{"formula": "TiRh2", "sg": "Cmmm", "xc": "DFT (r2SCAN)", "maximum first-shell bond length around rhodium [angstrom]": 2.844}